Computed values

the aqueous cleavage of the Si-C bond of Si(OSiH3)3-CH3 (a cluster model of a low-k organosilicate) by HF, 3 further explicit waters, etchant at 1 mol/L, direct path with no adduct by ωB97M-V/SMD//B3LYP-D4 (remark: this method missed its lab check) → relative Gibbs energy of the pre-reactive complex (25 °C, separated reactants as zero) 33.2 kJ/mol, Gibbs energy of the transition state relative to the separated reactants (Si-F forms, Si-C breaks and 4 H transfers, 25 °C) 174.9 kJ/mol, product-complex free energy at 25 °C, referenced to the free reactants -71.2 kJ/mol
gaseous AsOBr3⁺, doublet, cation of: tribromooxoarsenic by ωB97X-D3(BJ) → As-O internuclear distance 1.737 Å, r(As-Br) (center to ligand) 2.214 Å, smallest bromine–arsenic–bromine angle 111 °, max. bond angle Br-As-Br 113 °, smallest bromine–arsenic–oxygen angle 99 °, maximum Br-As-O angle 110 °
adsorbate-free Si(100) with buckled Si-Si dimers in a p(2×2) arrangement, surface Si atom (bonded to 3 Si, and to B of the adsorbate; 0.2 Å below the adsorbate-free surface's top heavy atom) beside reacted BMe3 (split into C2H6B (on Si) and CH3 (on Si)), coverage 0.85 per nm² by HSE06 ΔSCF on r²SCAN+rVV10 geometries (remark: its lab check passed, but had no case like this; other products may be lower) → Si 2p3/2 core-electron binding energy (CEBE) from the adsorbate-free substrate's vacuum level on a scale anchored to one measured line 104.19 eV, ΔBE(Si 2p3/2) vs. the substrate peak -0.10 eV
β-Si3N4 [P63/m], Cr on Si's site, neutral, 2 unpaired electrons, 1e20 defects/cm³, averaged over directions by r²SCAN + T-matrix and Boltzmann transport (remark: this method missed its lab check; leaves out scattering by the defect's spin or reorientation; this method makes the pure crystal's conductivity far too high) → κL (300 K, defect mass perturbation only) 159 W/m·K, κ_lat at room temperature with the defect modeled as a pure force-constant perturbation 131 W/m·K
dissociation of adsorbed HN(CH3)2 into adsorbed N(CH3)2 and an adsorbed H atom on Si-terminated IrSi(011) (axes b < a < c) by RPBE//rev-vdW-DF2 → intrinsic activation energy of the surface step, from the adsorbed reactant 0.81 eV, apparent activation energy relative to the gas-phase reactant -0.09 eV
aqueous cleavage of the Si-O bond of Si(CH3)3-OSiH3 (a cluster model of a low-k organosilicate) by NH2OH (by its O), 3 further explicit waters, etchant at 1 mol/L, associative path by PBE0-D3(BJ)/SMD//B3LYP-D4 (remark: this method missed its lab check) → largest free energy barrier at 25 °C measured from the reactants or any preceding minimum 113.8 kJ/mol, log₁₀(k_TST/s⁻¹) per bond (25 °C, [etchant] = 1 M) -7.1
surface step CH3NH2(ads) → CH3(ads) + NH2(ads) on CsCl-structured RuSi(110) with mixed Ru/Si termination by harmonic transition-state theory on optB88-vdW//rev-vdW-DF2 (remark: the same calculation in rev-vdW-DF2 missed its lab check on barriers) → log10(kf/s⁻¹) at 200 °C -10.2, log10(kf/s⁻¹) at 300 °C -6.2, log10(kf/s⁻¹) at 400 °C -3.3, base-10 logarithm of the per-site reverse rate constant in s⁻¹ at 300 °C and unit coverages -4.1, log10 of the reactive uptake coefficient per gas-surface collision at T = 300 °C -13.5
gaseous TiH2F, name: fluorodihydridotitanium by ωB97M-V//ωB97X-D3(BJ) (remark: not checked against measurements) → first VDE of the corresponding monoanion 1.44 eV
orthorhombic (Pca2_1) Hf0.5Zr0.5O2(001) ferroelectric capacitor with W(110) electrodes at zero bias, 8 cation planes thick, ordered alloy, bcc W strained to fit the film, abrupt single-domain model, polarization counted from cubic fluorite, with 1/2 O removed and 1/2 F added for each outermost cation at its top interface, polarized toward the top interface by RPBE on r²SCAN+rVV10 geometries (remark: not checked against measurements) → change in conduction band offset at the top electrode relative to the stoichiometric interface -0.14 eV
amorphous InGaZnO4 capped with amorphous Al2O3, O atom (bonded to 1 Ga at 1.78 Å and 2 Zn at 1.95 to 1.96 Å; 4.0 Å from the defect's centre; 1.3 Å into the amorphous InGaZnO4 from the interface) at an O vacancy with added N (charge +2; spin moment 1 μB; 2.6 Å into the amorphous InGaZnO4 from the interface) in a stack by r²SCAN ΔSCF on HSE06 geometries (remark: atoms' shifts narrowly missed their lab check; one small model of the interface; the mean of any spin-split line; includes a wider rearrangement of the stack; atoms move off their sites) → O 1s core-electron binding energy shift (ΔCEBE), zeroed at the interior average of the amorphous InGaZnO4 film without the defect 0.76 eV
decomposition of adsorbed CH3N(CH2)CH2C(CH2)O to adsorbed CH2C(CH2)O and adsorbed CH3NCH2 on the Cu(111) surface by optB88-vdW//rev-vdW-DF2 (remark: not checked against measurements) → reaction energy for separately adsorbed reactants and products -0.01 eV
amorphous MoO3 with 4.1 OH per nm² (a model of molybdenum's native oxide), reaction Hf(NMe2)4 → Hf(NMe2)3* + NMe2* (Hf(NMe2)4 = tetrakis(dimethylamido)hafnium), 1.46 nm² cell by r²SCAN+rVV10 (remark: this method missed its lab check on barriers; from a constrained structure, not a true saddle; one patch of a glass that a learned potential made) → ΔE‡ relative to the separated reactants -1.26 eV
CdTe [F-43m], interstitial Cl at the Cd core of the 30° Shockley partial, Burgers vector 1/6⟨112⟩, line along ⟨110⟩, glide plane (111), core structure: glide set, unreconstructed, one defect per 18.5 Å of line by HSE06 on r²SCAN geometries (remark: the same calculation in r2SCAN missed its lab check in Si; includes the potential of a charged line, which depends on the cell) → defect–dislocation binding energy at EF = EV + 0.38 eV, positive for attraction 0.81 eV, defect–dislocation binding energy at EF = EV + 1.46 eV, positive for attraction 1.47 eV
Mo(CH2CCH2) adsorbed on the Mo(321) surface by r²SCAN+rVV10//rev-vdW-DF2 (remark: the same calculation in rev-vdW-DF2 missed its lab check) → formation energy relative to Mo(s), CH4(g) and H2(g) 2.39 eV
the reaction TiI* + H* → Ti* + HI* on Al-terminated γ-TiAl(110) by rev-vdW-DF2 (remark: this method puts whole depositions too far uphill) → reaction energy for separately adsorbed reactants and products 2.57 eV
amorphous oxide with a metal composition of In:Ga:Zn = 5:1:6, O atom (bonded to 2 In and 2 Zn; 2.85 Å from the defect) at interstitial H (charge -1; as H on metal; nearest metals In at 2.1 Å, In at 2.2 Å, In at 2.2 Å, In at 2.9 Å and Zn at 2.9 Å) by HSE06 on r²SCAN geometries (remark: such values missed their lab check; a learned potential made the glass; usually not the lowest form at this charge) → ¹⁷O quadrupole coupling C_Q (eQV_zz/h) 1.73 MHz
gas-phase ion-pair formation e⁻ + YCl3(NCMe) → YCl3⁻ + MeCN⁺ + e⁻, NCMe: acetonitrile by PBE0-D3(BJ)//ωB97X-D3(BJ) (remark: not checked against measurements) → 0 K thermochemical limit for the reaction 11.58 eV
two-atom system of uncharged In and Te in free space, lowest electronic state found, relative to the separate atoms by scalar-relativistic MP2 (remark: not checked against measurements) → E_int at R = 0.9 Å 465.6 eV, E_int at R = 1 Å 294.6 eV, E_int at R = 1.1 Å 186.6 eV, E_int at R = 1.2 Å 119.1 eV, E_int at R = 1.3 Å 76.77 eV, E_int at R = 1.4 Å 49.82 eV
gas-phase dissociative electron attachment e⁻ + HfEt(NMe2)2 → HfEt(NMe2) + NMe2⁻ by B2GP-PLYP-D3(BJ)//ωB97X-D3(BJ) (remark: not checked against measurements; the spin-orbit correction may lower a closed shell slightly too much) → 0 K thermochemical limit for the reaction 3.42 eV
gas-phase dissociative electron attachment e⁻ + VO(OiPr)3 → V(OiPr)3 + O⁻ by PBE0-D3(BJ)//ωB97X-D3(BJ) (remark: not checked against measurements) → 0 K thermochemical limit for the reaction 4.57 eV
wet-etch step in which aqueous OH⁻ and N(CH3)4⁺ together break the Si-O bond of the SiO2 model Si(OH)3-OSiH3, 3 further explicit waters, etchant at 1 mol/L, its parts already together, associative path by LC-ωPBE-D3(BJ)/SMD//B3LYP-D4 (remark: this method missed its lab check; the change with temperature is unreliable) → lg(k/s⁻¹) per bond from Eyring theory at 80 °C and c(preassociated etchant) = 1 mol/L 4.2
GaN (wurtzite), Sc content 8.33% of cation sites, (0001) film at 0% biaxial strain, one quasi-random Ga44Sc4N48 cell, single domain by DFT-LDA (remark: the same calculation in r2SCAN+rVV10 missed its lab check) → effective thin-film piezoelectric coefficient d33,f (substrate-clamped, along the surface normal) 2.85 pm/V
gaseous Fe(allyl), name: (allyl)iron by PBE0-D3(BJ)//ωB97X-D3(BJ) (remark: a ground state's spin is unsure) → electronic energy of the quartet relative to the sextet 0.22 eV
amorphous oxide with a metal composition of In:Ga:Zn = 4:2:3, In atom (bonded to 6 O at 2.08 to 2.42 Å), defect-free, quenched sample 6 by r²SCAN with semicore states (remark: such values missed their lab check, which had only other elements; a learned potential made the glass) → QCC C_Q for In-115 -160 MHz
non-crystalline Ga-Zn oxide of metal composition Ga:Zn = 1:5, hydroxyl's H at interstitial H (charge +1) by LAK on r²SCAN geometries (remark: such values missed their lab check, which had only other elements; a learned potential made the glass; some sites include a lasting rearrangement of the glass) → absolute ²H quadrupole coupling constant C_Q, averaged over 8 sites 0.260 MHz, lowest absolute value of C_Q(²H) across 8 sites 0.186 MHz, highest absolute value of C_Q(²H) across 8 sites 0.299 MHz, 1σ width of the distribution of ²H quadrupolar coupling (C_Q) magnitudes over 8 sites 0.047 MHz
hexafluoroacetylacetone (enol) adsorbed on fluorinated α-Al2O3(0001), with 15.3 bridging F per nm², coverage 0.73 per nm², intact by r²SCAN+rVV10 → shortest non-bonded adsorbate F to surface Al distance 3.42 Å
rutile tin dioxide, Li at an interstitial site (Li_i) by r²SCAN with HSE06 band edges + a hydrogenic model with r²SCAN's band mass (remark: a lower state may be missing; the host's gap may be too narrow) → ε(+1/0) − Ev 2.83 eV, Ec − ε(+1/0) 0.02 eV
gas-phase reaction BiH2 → BiH + H by PBE0-D3(BJ) (remark: not checked against measurements; spin-orbit coupling is treated only roughly) → bond dissociation enthalpy (BDE) at 298 K 199.9 kJ/mol, reaction entropy at a temperature of 298 K and a pressure of 1 bar 87 J/(mol K)
MgO:Be (rock salt, 2 Be_Mg in 16 f.u.), one quasi-random cell, (001) film clamped to the lattice of NbN, space group P1 by HSE06 on r²SCAN+rVV10 geometries (remark: not checked against measurements) → calculated band gap 5.8 eV
breaking of the Si-N bond by OH⁻(aq) in SiN_x modeled as the cluster Si(NHSiH3)2(OH)-NHSiH3, 3 further explicit waters, etchant at 1 mol/L, associative path by r²SCAN-D4/SMD//B3LYP-D4 (remark: this method missed its lab check; the change with temperature is unreliable; ωB97M-V's Si-N barriers are far below those from measured etch rates) → log₁₀(k_TST/s⁻¹) per bond (80 °C, [etchant] = 1 M) 4.2
molybdenum pentachloride [P-1] by r²SCAN+rVV10//rev-vdW-DF2 (remark: not checked against measurements; has imaginary modes; open d shells are described poorly without a U) → formation enthalpy -1.1 eV atom⁻¹; vs experiment: MoCl5 (C2/m): formation enthalpy -0.9106 eV/atom (298 K)
a Si dangling bond (backed by three O) with added H near the interface of nitrided SiO2 on Si(110), 6.1 Å into the amorphous SiO2 from interface 1 by r²SCAN (remark: one site in one model; a lower structure may be missing; the same calculation in HSE06 missed its lab check) → binding energy (positive if bound) relative to interstitial H 5.3 Å into the amorphous SiO2 (Fermi level at the VBM of Si) 2.74 eV, binding energy (positive if bound) relative to interstitial H 5.3 Å into the amorphous SiO2 (Fermi level at mid-gap of Si) 3.20 eV, binding energy (positive if bound) relative to interstitial H 5.3 Å into the amorphous SiO2 (Fermi level at the CBM of Si) 3.08 eV